Computed values

* La2Sn5Ge (I4mm): r2SCAN imaginary part of the dielectric constant due to interband transitions at 0.5 eV 193, imaginary part of the dielectric constant due to interband transitions at 0.75 eV 108, imaginary part of the dielectric constant due to interband transitions at 1 eV 57, imaginary part of the dielectric constant due to interband transitions at 1.25 eV 43, imaginary part of the dielectric constant due to interband transitions at 1.5 eV 30, imaginary part of the dielectric constant due to interband transitions at 2 eV 25
* C11H10N2O3S (P-1): r²SCAN+rVV10 effective mass of holes in a direction inclined at 3° to [01−1] 4.0 m_0, effective mass of holes in a direction inclined at 13° to [110] 9.3 m_0
* Sc5Co2Ga (I4/mcm): r2SCAN magnetic moment per atom 0.0 μ_B/atom
* Nb3S5 (P1): r2SCAN single-crystal elastic constant C11 151 GPa, single-crystal elastic constant C12 50.8 GPa, single-crystal elastic constant C13 50.2 GPa, single-crystal elastic constant C22 197 GPa, single-crystal elastic constant C23 54.2 GPa, single-crystal elastic constant C33 179 GPa
* Sn4AuIr (P4/mmm): r2SCAN bandwidth of hyperbolic dispersion 0.00 eV, mean interband ε″ (800–2500 nm) 35
* CeRbSiS4 (P21): r²SCAN+rVV10 avg. Bader charge (Rb) 0.85 e, avg. Bader charge (Ce) 1.92 e, avg. Bader charge (Si) 2.70 e, avg. Bader charge (S) -1.37 e
* Ga4PtNi3 (R3): r2SCAN real part of the dielectric function at 633 nm 6.7, imaginary part of the dielectric function at 633 nm 27
* TiNaCsF6 (Pbcm): r2SCAN dNN(Ti–F) 1.86 Å, dNN(Na–F) 2.22 Å, dNN(Cs–F) 3.01 Å
* Sn5Mg7 (C2/m): r2SCAN 5s-projected local density of states at the Fermi level per eV per tin atom 0.035, 5p-projected local density of states at the Fermi level per eV per tin atom 0.53
* Mg2Ga8Al (P4/mmm): r2SCAN reflectance at a wavelength of 450 nm 85 %, reflectance at a wavelength of 550 nm 84 %, reflectance at a wavelength of 633 nm 85 %, reflectance at a wavelength of 650 nm 85 %
* AgMg4Ba5 (P4/mmm): r2SCAN CIELAB lightness 76, CIELAB a* -6, b* coordinate in CIELAB colour space -3, CIE 1976 a,b chroma 6
* Zr2HfSe6 (P-3m1): r²SCAN+rVV10 absolute value of the nuclear quadrupole coupling constant of zirconium 9.98 MHz, highest ν_NQR(Zr) 2.99 MHz
* Sn4PdRh3Ca2 (P-4m2): r2SCAN imaginary part of the dielectric constant due to interband transitions at 3 eV 6.7, imaginary part of the dielectric constant due to interband transitions at 5 eV 6.1
* PdRu3Y4 (P4/mmm): r2SCAN CIELAB lightness 73, CIELAB a* 6, b* coordinate in CIELAB colour space 4, CIE 1976 a,b chroma 7
* CuNaRb4O2Se (P4/mmm): r²SCAN+rVV10 avg. Bader charge (Rb) 0.76 e, avg. Bader charge (Na) 0.86 e, avg. Bader charge (Cu) 0.32 e, avg. Bader charge (O) -1.36 e, avg. Bader charge (Se) -1.50 e
* Rh3CoAs4 (Pm): r2SCAN mean atomic volume 15 A^3/atom